Cu₂ZnGeS₄(110)/In₄Sn₃O₁₂(001) junction; r²SCAN+rVV10; interfacial work of separation 1.00 J/m^2; d_min (film–substrate) 1.97 Å; interfacial dipole shift -0.04 eV
I-42m Cu2CdSnTe4(101) on P42/nmc HfO2(101); r²SCAN+rVV10; interfacial work of separation 0.55 J/m^2; d_min (film–substrate) 2.02 Å; interfacial dipole shift 0.40 eV
ScPdSb(110) on an InAs(110) substrate; r²SCAN+rVV10 with HSE06 band edges; barrier height for holes going from ScPdSb to InAs 1.17 eV; barrier height for electrons going from InAs to ScPdSb 1.28 eV
Pnma SnS(100) on Ia-3 Gd2O3(110); r²SCAN+rVV10 with HSE06 band edges (remark: 4f levels left out); barrier height for holes going from SnS to Gd₂O₃ 2.34 eV; barrier height for electrons going from Gd₂O₃ to SnS -1.82 eV
P6/mmm TaB2(10-12) on Im-3m Fe(100); r²SCAN+rVV10; interfacial work of separation 4.28 J/m^2; d_min (film–substrate) 2.02 Å; Φ(TaB₂) − Φ(Fe) 0.29 eV
CuBr(110) on a SiGe(110) substrate; DFT-HSE06 (remark: not checked against measurements); barrier height for holes going from CuBr to SiGe -0.59 eV; barrier height for electrons going from SiGe to CuBr 0.57 eV
interface of Ga0.1875In0.8125Sb with InSb0.5625As0.4375, pseudomorphic on InSb0.5625As0.4375(001); HSE06+SOC (remark: a layer has next to no gap); barrier height for electrons going from Ga0.1875In0.8125Sb to InSb0.5625As0.4375 -0.371 eV; barrier height for holes going from Ga0.1875In0.8125Sb to InSb0.5625As0.4375 0.268 eV; theoretical band gap E_g of Ga0.1875In0.8125Sb 0.117 eV; theoretical band gap E_g of InSb0.5625As0.4375 0.014 eV
crystalline HfScN2 on amorphous ZrO2 with 7 O/nm² between them; DFT-r2SCAN (remark: a learned potential made the glass); workfunction of the detached gate metal 5.484 eV